Simulation summary

hydrogen interstitial near the interface between orthorhombic HfO2(100) and amorphous SiO2, host a-SiO2, depth from interface 2: 0.8 Å, bonded neighbors: 1 O at q = +1, 2 Hf at q = -1 by HISS (remark: one site in one model; one charge is only metastable; the H stays a proton, with its electrons on the stack's own atoms; the same calculation in HSE06 missed its lab check) → Fermi energy, from the orthorhombic HfO2 VBM, at which charge states +1 and 0 are equally stable 7.04 eV